[transition-state theory on optB88-vdW//r²SCAN+rVV10] dried amorphous SiO2, with strained, exposed Si and 1.4 free OH per nm², tricarbonyl(trimethylenemethane)ruthenium adsorbed, 1.45 nm² cell, gas at 10 Pa (remark: not checked against measurements; one patch of a glass that a learned potential made; the slab has a lower form): log10 of the equilibrium fractional coverage by the intact molecule at 250 °C, ignoring reactions = -6.0
[transition-state theory on ωB97M-V//r²SCAN+rVV10] amorphous HfO2 with no terminating surface groups, (dimethylamino)trimethylsilane adsorbed, 1.19 nm² periodic slab, gas held at 10 Pa (remark: not checked against measurements; one patch of a glass that a learned potential made): log10 of the equilibrium fractional coverage by the intact molecule at 250 °C, ignoring reactions = 0.0
[transition-state theory on optB88-vdW//r²SCAN+rVV10] a-Al2O3 with a surface OH coverage of 7.2 per nm², Mo(CO)6 adsorbed on a full inhibitor layer of trichloro(propyl)silane (bound by Si(nPr)Cl3 + H* → SiC3H7Cl2* + HCl; 2.7 per nm²), less one molecule per cell,, 1.11 nm² periodic slab, gas held at 10 Pa (remark: not checked against measurements; one patch of a glass that a learned potential made; the slab has a lower form; with estimated vibrations): log10 of the equilibrium fractional coverage by the intact molecule at 250 °C, ignoring reactions = -3.3
[transition-state theory on optB88-vdW//r²SCAN+rVV10] hydrogen-terminated silicon (110) surface with one H atom on each topmost Si, (tert-butyl)phosphine adsorbed, 1.25 nm² periodic slab, gas held at 10 Pa (remark: not checked against measurements): log10 of the equilibrium fractional coverage by the intact molecule at 250 °C, ignoring reactions = -8.5
[transition-state theory on optB88-vdW//r²SCAN+rVV10] TiN (100), bare, (1-ethyl-1,4-cyclohexadiene)(ethylbenzene)ruthenium adsorbed, 1.16 nm² periodic slab, gas held at 10 Pa (remark: not checked against measurements; a lower, reacted state exists; crowded by its periodic images): log10 of the equilibrium fractional coverage by the intact molecule at 250 °C, ignoring reactions = -2.1
[transition-state theory on optB88-vdW//r²SCAN+rVV10] bare W(110) surface, tetrakis(dimethylamido)hafnium adsorbed on a full inhibitor layer of C6H6 (bound by C6H6 → C6H5* + ½ H2; 2.7 per nm²), less one molecule per cell,, 1.48 nm² periodic slab, gas held at 10 Pa (remark: not checked against measurements; with estimated vibrations): log10 of the equilibrium fractional coverage by the intact molecule at 250 °C, ignoring reactions = -8.3
[transition-state theory on r²SCAN+rVV10] wz-CoO(0001) with 5.7 bridging OH nm⁻², as a model of the native oxide on cobalt, tricarbonyl(2,3-dimethylbutadiene)ruthenium adsorbed, 1.40 nm² periodic slab, gas held at 10 Pa (remark: not checked against measurements): log10 of the equilibrium fractional coverage by the intact molecule at 250 °C, ignoring reactions = -7.1
[transition-state theory on optB88-vdW//r²SCAN+rVV10] bare Ru(0001) surface, bis(ethylcyclopentadienyl)ruthenium adsorbed on a full inhibitor layer of C6H6 (bound by C6H6 → C6H6*; 2.5 per nm²), less one molecule per cell,, 1.57 nm² periodic slab, gas held at 10 Pa (remark: not checked against measurements; with estimated vibrations): log10 of the equilibrium fractional coverage by the intact molecule at 250 °C, ignoring reactions = -5.4
[transition-state theory on optB88-vdW//r²SCAN+rVV10] bare TiC(100), MoF6 adsorbed, 1.21 nm² cell, gas at 10 Pa (remark: not checked against measurements): log10 of the equilibrium fractional coverage by the intact molecule at 250 °C, ignoring reactions = 0.0
[transition-state theory on optB88-vdW//r²SCAN+rVV10] a-Si3N4 slab terminated by NH2 (4.3 nm⁻²) and NH (4.3 nm⁻²), tetrakis(dimethylamido)hafnium adsorbed on a full inhibitor layer of CF3COOH (bound by CF3COOH + NH2* → C2O2F3* + NH3; 3.4 per nm²), less one molecule per cell,, 1.16 nm² periodic slab, gas held at 10 Pa (remark: not checked against measurements; one patch of a glass that a learned potential made; the slab has a lower form; with estimated vibrations): log10 of the equilibrium fractional coverage by the intact molecule at 250 °C, ignoring reactions = -5.9
[transition-state theory on optB88-vdW//r²SCAN+rVV10] a-Ta2O5 with a surface OH coverage of 4.7 per nm², HfCl4 adsorbed on a full inhibitor layer of aniline (bound by aniline + OH* → C6H6N* + H2O; 3.9 per nm²), less one molecule per cell,, 1.27 nm² periodic slab, gas held at 10 Pa (remark: not checked against measurements; one patch of a glass that a learned potential made; the slab has a lower form; with estimated vibrations): log10 of the equilibrium fractional coverage by the intact molecule at 250 °C, ignoring reactions = -2.7
[transition-state theory on optB88-vdW//r²SCAN+rVV10] Ge(100)-(2×1), with one H on each dimer atom, PH3 adsorbed, 1.28 nm² cell, gas at 10 Pa (remark: not checked against measurements): log10 of the equilibrium fractional coverage by the intact molecule at 250 °C, ignoring reactions = -8.1
[transition-state theory on rev-vdW-DF2//r²SCAN+rVV10] a-TiO2 with a surface OH coverage of 4.1 per nm², H2O adsorbed on a full inhibitor layer of bis(dimethylamino)dimethylsilane (bound by SiMe2(NMe2)2 + H* → SiC4H12N* + C2H7N; 2.0 per nm²), 1.46 nm² periodic slab, gas held at 10 Pa (remark: r2SCAN+rVV10 missed its lab check on layers' densities and losses; one patch of a glass that a learned potential made): log10 of the equilibrium fractional coverage by the intact molecule at 250 °C, ignoring reactions = -7.1
[transition-state theory on r²SCAN+rVV10] bare Co(0001) surface, tricarbonyl(trimethylenemethane)ruthenium adsorbed on a full inhibitor layer of butanethiol (bound by BuSH → C4H9S* + ½ H2; 6.1 per nm²), 1.47 nm² periodic slab, gas held at 10 Pa (remark: not checked against measurements; with estimated vibrations): log10 of the equilibrium fractional coverage by the intact molecule at 250 °C, ignoring reactions = -11.4
[transition-state theory on rev-vdW-DF2//r²SCAN+rVV10] bare Mo(110), tricarbonyl(trimethylenemethane)ruthenium adsorbed on a full inhibitor layer of butanethiol (bound by BuSH → C4H9S* + ½ H2; 5.9 per nm²), less one molecule per cell,, 1.54 nm² cell, gas at 10 Pa (remark: not checked against measurements; with estimated vibrations): log10 of the equilibrium fractional coverage by the intact molecule at 250 °C, ignoring reactions = -11.2
[transition-state theory on rev-vdW-DF2//r²SCAN+rVV10] bare NiAl(110), MoO2Cl2 adsorbed, 0.92 nm² cell, gas at 10 Pa (remark: not checked against measurements; a structure isn't fully relaxed): log10 of the equilibrium fractional coverage by the intact molecule at 250 °C, ignoring reactions = 0.0